* monoclinic Sr2GeTe5 (Cm, No. 8): DFT (PBEsol) mean bond length at the Sr site for 10-fold coordination 3.623 Å